DFT results

GW (G0W0@r2SCAN) gives Sr₂La₂MgTi₃O₁₂ in P1 a quasiparticle residue at the top of the valence band of 0.75, a renormalisation factor Z at the conduction-band minimum of 0.75 and a theoretical band gap with SOC of 4.13 eV.
GW (G0W0@r2SCAN) gives Ag₂ZnSiO₄ in I4̄ a quasiparticle residue at the top of the valence band of 0.76 and a renormalisation factor Z at the conduction-band minimum of 0.82.
GW (G0W0@r2SCAN) gives Cu2ZnSiS4 in Pmn21 a quasiparticle residue at the top of the valence band of 0.73 and a renormalisation factor Z at the conduction-band minimum of 0.79.
GW (G0W0@r2SCAN) predicts that KAgSe in P4/nmm has a quasiparticle residue at the top of the valence band of 0.76 and a renormalisation factor Z at the conduction-band minimum of 0.80.